N12 predicts that intermetallic V₂In (#139) (-1% biaxial strain in the (001) plane) has an atomic volume of 15.6 Å³ per atom.

PBEsol gives intermetallic TiRuCoGa (#216) (at 2 GPa) an atomic volume of 12.7 Å³ per atom.

HSE06 gives Pt3Au2Cu (P-3m1) an atomic volume of 15.4 Å³ per atom.

PET-OMat-S+D3(BJ) (machine-learned potential) predicts that NaCaP (F-43m) has an atomic volume of 24.8 Å³ per atom.

PBEsol predicts that HfZr2TiO8 (I-42m) (+2% biaxial strain in the (001) plane) has an atomic volume of 11.2 Å³ per atom.

PBEsol gives the neodymium barium nitride Nd₃BaN (#221) an atomic volume of 25.5 Å³ per atom.

PBEsol gives ordered Hg₀.₅Zn₀.₅S₀.₅Se₀.₅ (#156) (+3% biaxial strain in the (0001) plane) an atomic volume of 24.6 Å³ per atom.

PET-MAD-S 1.6 (machine-learned potential) gives the cesium indium antimonide Cs₂InSb (#38) an atomic volume of 48.1 Å³ per atom.

rev-vdW-DF2 gives ordered Sn₀.₆Ge₀.₄S₂ (#164) (-1.6% biaxial strain in the (0001) plane) an atomic volume of 21.5 Å³ per atom.

PBEsol gives the nickel cobalt germanide Ni₃Co₄Ge₂ (#164) an atomic volume of 10.9 Å³ per atom.

r²SCAN gives Ga9NAs8 (P31m) an atomic volume of 21.2 Å³ per atom.

r²SCAN gives intermetallic SrCaLa₂Rh (#123) an atomic volume of 38.0 Å³ per atom.

r²SCAN gives ordered AgZnAl₀.₅Ga₀.₅Te₃ (#1) (at 1.5 GPa) an atomic volume of 29.2 Å³ per atom.

r²SCAN gives Li5NI2 (Immm) an atomic volume of 20.2 Å³ per atom.

PET-OMAD-S (machine-learned potential) gives InAl₂P₂As (#8) an atomic volume of 22.7 Å³ per atom.

r²SCAN gives CaGeP₂ (#122) an atomic volume of 23.0 Å³ per atom.

PBEsol predicts that BaLi2Se2 (I4/mmm) has an atomic volume of 22.2 Å³ per atom.

r²SCAN+SOC gives Mg6SiAl (P4/mmm) an atomic volume of 19.9 Å³ per atom.

rMS-RPBEl gives ordered AgGe₀.₅Si₀.₅Se₂ (#42) an atomic volume of 25.5 Å³ per atom.

r²SCAN predicts that V₃C₂N (#12) has an atomic volume of 8.8 Å³ per atom.

HSE06 predicts that ordered CdS₀.₅Te₀.₅ (#166) has an atomic volume of 24.0 Å³ per atom.

PBEsol predicts that NiIn2 (Fm-3m) has an atomic volume of 19.2 Å³ per atom.

r²SCAN gives the hafnium lead carbide Hf₃PbC (#63) an atomic volume of 18.8 Å³ per atom.

r²SCAN gives ordered InP₀.₇₅Sb₀.₂₅ (#121) an atomic volume of 27.9 Å³ per atom.